Computed values

When HfSnO4 in R-3m (at 8 gigapascals) is calculated with GGA-PBEsol, the enthalpy difference with respect to the I41/a structure is 61.63 meV per atom.